GaAs (F-43m) with F on 3.12% of the As sites (6.9×10²⁰ cm⁻³) (periodic array of neutral dopants, at the undoped r2SCAN lattice, lowest competing form, site symmetry 3m) was studied in r2SCAN (remark: not checked against measurements), where its energy relative to the favored configuration with site symmetry mm2 equals 0.52 eV, its average distance from F to its nearest neighbors equals 2.425 Å, its shortest bond length around F equals 2.240 Å, its maximum F–ligand bond length equals 2.979 Å and its displacement of the F atom from its ideal lattice site equals 0.94 Å.
Within r2SCAN+rVV10, 2H-WSe$_2$:Re (P63/mmc, [Re] = 3.2×10²⁰ cm⁻³, 2% of W sites) (bulk layered crystal, periodic array of neutral dopants, at the undoped r2SCAN+rVV10 lattice, a competing form, site symmetry -6m2) (remark: not checked against measurements) is found to have an energy relative to the favored configuration with site symmetry mm2 of 0.06 eV, an average distance from Re to its nearest neighbors of 2.516 Å and a displacement of the Re atom from its ideal lattice site of 0.00 Å.